DFT results

formula  symmetry  case  functional  largest effective NLO coefficient among phase-matching directions at 10600 nm [pm/V]  phase-matched figure of merit d_eff²/n³ at 10600 nm [pm²/V²]  powder d_eff (λ = 10600 nm) [pm/V]  d_max at 10600 nm for E(2ω) ∥ E(ω) [pm/V]
Ag2Ga2TeSe3  No. 5  wavelength: 10600  at 10600 nm, r²SCAN carried to HSE06's gap by Miller's rule  48.52  115.91  43.12  70.09
defect chalcopyrite zinc indium telluride  -  wavelength: 10600  at 10600 nm, r²SCAN carried to HSE06's gap by Miller's rule  75.65  258.05  64.21  87.73